Calculated properties

Calculations on substitutional oxygen on the fluorine site (site 3 of 3) in Ruddlesden-Popper K3Ni2F7 (1 in 14) with r2SCAN0 (remark: not the ground state; doubtful) yield a calculated largest energy gap near the Fermi level of 3.977 eV. Calculations on L12 VPt3 with HSE06 yield a N(E) within ~0.4 eV of EF of 0.462 states/eV per atom, an electron spin polarization in an energy window around EF of 33.79 % and a largest local spin magnetic moment μ_spin of 1.907 Bohr magnetons. In the lab, VPt3 (phase not stated) shows an ordered moment of 1 μB (for V, 1.7 K, atomically ordered). Calculations on FeCo3Rh4As8 in Cm with PET-OMat-S (machine-learned potential) yield a Voigt–Reuss–Hill shear modulus of 61.88 GPa, a Hill Young's modulus EH of 163.0 GPa, a highest Gamma-point phonon wavenumber of the calculated cell of 287.2 1/cm, an enthalpy of mixing ΔH_mix from the Pmn21 end members CoRhAs2 and FeRhAs2 of -2.655 meV per atom, a polycrystalline Poisson's ratio ν (Hill average) of 0.317 and a polycrystalline longitudinal elastic wave velocity vl of 5.149 km s⁻¹. Calculations on Pb substituting for Sn in Sn2Si3C2Ge3 in C2 (1 in 6) with TASK yield a calculated largest energy gap near the Fermi level of 0.412 eV and a calculated gap between the highest occupied and lowest unoccupied levels of 0.412 eV. Calculations on a neutral molybdenum vacancy (site 1 of 2) in ordered MoVS1.5Te2.5 in P3m1 (36-atom cell) with rVV10 yield a N(E) within ~0.4 eV of EF of 0.564 states/eV per atom, an electron spin polarization in an energy window around EF of -9.52 %, a M_tot per cell of 4.988 Bohr magnetons and a largest local spin magnetic moment μ_spin of 0.913 Bohr magnetons. With PBEsol, we obtain for a neutral O vacancy (next to 4 Cd and 2 Zn) in Mg2CdZnO4 in P4/mmm (32-atom cell, from the pure elements) an E_f of 2.78 eV. Calculations on a neutral zinc vacancy in SrZn2InGa in I4mm (25-atom cell) with r2SCAN yield an average nearest-neighbor outward relaxation at the defect site of -0.167 Å and a largest displacement of a host atom of 0.289 Å. Calculations on a neutral iridium-on-gallium antisite defect in IrCoGa2 in Fm-3m (32-atom cell, from the pure elements) with r2SCAN yield an E_f of 1.52 eV. With PBEsol, we obtain for a neutral Sc vacancy in Sc2In2GaN5 in R-3m (30-atom cell) (remark: doubtful: the moment doesn't fit the electron count, so bands are partly filled on this k-mesh) a M_tot per cell of 0.756 Bohr magnetons and a largest local spin magnetic moment μ_spin of 0.130 Bohr magnetons. Calculations on substitutional potassium on the rubidium site (4-fold site) in Rb2PdO2 in Cmc2_1 (1 in 12) with HSE06 yield a substitution energy of -0.22 eV. With HSE06, we obtain for the MoAs2(110) surface in Cmc2_1 (9.3 Å film) a calculated bandgap energy of 0.00 eV. As measured, bulk MoAs2 (C2/m) has a band gap of 0 eV (a metal, no gap). With mTASK, we obtain for substitutional tin on the selenium site (site 4 of 4) in 6R-TaSe2 (25% Sn) a N(E) within ~0.4 eV of EF of 0.428 states/eV per atom. Calculations on the (100) surface of Zr2N2O in I4/mmm (8.0 Å film) with HSE06 yield a surface energy γ of 1.09 J/m². With r2SCAN, we obtain for Pt4CoZn3 in Fmmm a N(E) within ~0.4 eV of EF of 0.431 states/eV per atom, an electron spin polarization in an energy window around EF of -41.73 % and a largest local spin magnetic moment μ_spin of 2.153 Bohr magnetons. With HSE06, we obtain for a thin film exposing the (10-10) face of Hf6ZnSn2 (about 13 Å thick (on the ordered crystal's own axes), with Sb for the outermost Sn) a calculated bandgap energy of 0.00 eV. Calculations on a neutral magnesium vacancy (site 3 of 3) in Mg5Ni3O8 in R-3m (32-atom cell) with BEEF-vdW yield a M_tot per cell of 10 Bohr magnetons and a largest local spin magnetic moment μ_spin of 1.547 Bohr magnetons.